Calculations on orthorhombic GeS (space group Pnma) ([100], [010] shear strain component = +1.8%) with r2SCAN+rVV10 yield an average nearest-neighbor distance of 2.422 Å, a minimum first-shell distance around S of 2.422 Å and a longest S–neighbour distance in the first coordination sphere of 2.435 Å.

With DFT (PBEsol), we obtain for RaCr2Bi2 (space group I4/mmm) (+2% biaxial strain in the (110) plane, other dimensions held) an average nearest-neighbor distance of 2.990 Å, a minimum first-shell distance around Bi of 2.794 Å and a longest Bi–neighbour distance in the first coordination sphere of 2.794 Å.

With HSE06 hybrid DFT, we obtain for rhombohedral Mg₂YSbO₆ (space group R3) ([0001], [1-100] shear strain component = +2.4%) an average nearest-neighbor distance of 2.019 Å, a minimum first-shell distance around Mg of 2.013 Å and a longest Mg–neighbour distance in the first coordination sphere of 2.258 Å.

With HSE06 hybrid DFT, we obtain for tetragonal TlHBr₂ (space group I4/mcm) ([110], [001] shear strain component = +3%) an average nearest-neighbor distance of 2.139 Å, a minimum first-shell distance around Tl of 3.465 Å and a longest Tl–neighbour distance in the first coordination sphere of 3.553 Å.

With HSE06 hybrid DFT, we obtain for Rb4ZnCdGeSn (space group Cm) (on the lattice of Rb4ZnCdPbSn) an average nearest-neighbor distance of 3.205 Å and a ⟨d⟩ from the Ge site to its 2 NNs of 2.539 Å.

With r2SCAN meta-GGA, we obtain for trigonal CdZrF₆ (space group P-31c) (cell parameters taken from ZnZrF₆) an average nearest-neighbor distance of 2.030 Å and a ⟨d⟩ from the Cd site to its 6 NNs of 2.199 Å.

Calculations on tetragonal La₂Pt₄InPb₃ (space group P-4m2) (cell parameters taken from La₂Pt₄InSn₃) with r2SCAN meta-GGA yield an average nearest-neighbor distance of 2.809 Å and a d_avg (Pb site to first-shell neighbours) of 2.675 Å.

Calculations on tetragonal Pb₂ZrO₂Se₂ (space group I4/mmm) (uniaxial ε_[110] = +3%, ε⊥ = 0) with HSE06 hybrid DFT yield an average nearest-neighbor distance of 2.568 Å, a minimum first-shell distance around Pb of 3.027 Å and a longest Pb–neighbour distance in the first coordination sphere of 3.184 Å.

With DFT (PBEsol), we obtain for tetragonal LiSr₂CuO₄ (space group P4/mmm) (cell parameters taken from LiSr₂AgO₄) an average nearest-neighbor distance of 2.102 Å and a ⟨d⟩ from the Cu site to its 4 NNs of 1.887 Å.

With r2SCAN meta-GGA, we obtain for hexagonal Ti₄PbSiN₂ (space group P-6m2) (cell parameters taken from Ti₄SnSiN₂) an average nearest-neighbor distance of 2.264 Å and a ⟨d⟩ from the Pb site to its 12 NNs of 3.008 Å.

Calculations on Fe2NiB (space group I-4) (+1% uniaxial strain along [001], other dimensions held) with r2SCAN meta-GGA yield an average nearest-neighbor distance of 2.133 Å, a minimum first-shell distance around B of 2.118 Å and a longest B–neighbour distance in the first coordination sphere of 2.242 Å.

Calculations on trigonal Ti₈Al₄CN₃ (space group P-3m1) (uniaxial ε_[1-100] = -3%, ε⊥ = 0) with r2SCAN meta-GGA yield an average nearest-neighbor distance of 2.240 Å, a minimum first-shell distance around Al of 2.799 Å and a longest Al–neighbour distance in the first coordination sphere of 3.000 Å.

Calculations on orthorhombic CuO₂F (space group C222₁) (cell parameters taken from AuO₂F) with r2SCAN+D3(BJ) yield an average nearest-neighbor distance of 1.617 Å.

With r2SCAN meta-GGA, we obtain for Sn2AsTeSe3 (space group C2) (on the lattice of Sn2SbTeSe3) an average nearest-neighbor distance of 2.731 Å and a ⟨d⟩ from the As site to its 6 NNs of 2.896 Å.

With r2SCAN meta-GGA, we obtain for tetragonal RuAl₂ (space group I4/mmm) (+1.5% biaxial strain in (100), no Poisson relaxation) an average nearest-neighbor distance of 2.604 Å, a minimum first-shell distance around Ru of 2.604 Å and a longest Ru–neighbour distance in the first coordination sphere of 3.168 Å.

Calculations on cubic K₃SbO₄ (space group P-43n) (-4.5% biaxial strain in (001), no Poisson relaxation) with HSE06 hybrid DFT yield an average nearest-neighbor distance of 2.138 Å, a minimum first-shell distance around K of 2.569 Å and a longest K–neighbour distance in the first coordination sphere of 2.652 Å.

With HSE06 hybrid DFT, we obtain for stannite Cu₂HgGeS₄ (+2% biaxial strain in (100), no Poisson relaxation) an average nearest-neighbor distance of 2.327 Å, a minimum first-shell distance around Hg of 2.590 Å and a longest Hg–neighbour distance in the first coordination sphere of 2.590 Å.

Calculations on tetragonal Ti₃Mo₄ (space group I4/mmm) (cell parameters taken from V₃Mo₄) with r2SCAN meta-GGA yield an average nearest-neighbor distance of 2.645 Å and a ⟨d⟩ from the Ti site to its 8 NNs of 2.672 Å.

Calculations on orthorhombic FeGa₂ (space group Fddd) (cell parameters taken from FeAl₂) with DFT (PBEsol) yield an average nearest-neighbor distance of 2.490 Å and a ⟨d⟩ from the Ga site to its 10 NNs of 2.571 Å.

With rVV10, we obtain for monoclinic FeBr₂ (space group C2/m) (cell parameters taken from MnBr₂) an average nearest-neighbor distance of 2.665 Å and a ⟨d⟩ from the Fe site to its 6 NNs of 2.669 Å.

With r2SCAN meta-GGA, we obtain for monoclinic Sc₅Ga₄ (space group C2/m) (cell parameters taken from Sc₅Pb₄) an average nearest-neighbor distance of 2.885 Å and a ⟨d⟩ from the Ga site to its 12 NNs of 3.312 Å.

Calculations on monoclinic FePdSe₄ (space group C2/m) (120° magnetic spiral) with rev-vdW-DF2 yield an average nearest-neighbor distance of 2.418 Å.

Calculations on MnIrZn4 (space group C2/m) (+1.5% uniaxial strain along [100], other dimensions held) with r2SCAN meta-GGA yield an average nearest-neighbor distance of 2.510 Å, a minimum first-shell distance around Mn of 2.683 Å and a longest Mn–neighbour distance in the first coordination sphere of 2.814 Å.

With HSE06 hybrid DFT, we obtain for B8P6SbAs (space group Amm2) (-3.6% uniaxial strain along [001], other dimensions held) an average nearest-neighbor distance of 1.949 Å, a minimum first-shell distance around Sb of 2.159 Å and a longest Sb–neighbour distance in the first coordination sphere of 2.160 Å.